Computed values

compound, symmetry, system, theory, remark, result
InAgSi, "I4mm, no. 107", -, rev-vdW-DF2, -, formation energy 0.30 eV per atom
cubic perovskite thallium manganese fluoride, -, +2.25% uniaxial strain along [001], PBEsol+U, doubtful, hole mass (harmonic mean over directions) 3.318 m_e
PbGeSiN4, Pm, -, GGA-PBE, -, mean electron effective mass 0.22 electron masses
HfInN₂F, "P-6m2, no. 187", -, HSE06@PBE, -, calculated smallest direct gap 1.512 eV
ordered Ga₀.₂₅Al₀.₇₅N, "P3m1, no. 156", -0.8% uniaxial strain along [0001], GGA-PBEsol, -, "energy relative to the unstrained cell 0.723 meV/atom; uniaxial stress, positive in tension -2.593 GPa"
Ga₄O, "P-43m, no. 215", -, GGA-PBE, doubtful: it includes the strain energy of another functional's geometry, formation energy -0.29 eV per atom
MgZnO2, P-4m2, +4.5% shear strain between [100] and [001], rigid-ion Morse (force field), -, energy relative to the unstrained cell 4.712 meV/atom; shear stress 2.783 GPa
MnGa6, Cmcm, -, AM05, -, density of states within about 0.4 eV of the Fermi level 0.339 states/eV per atom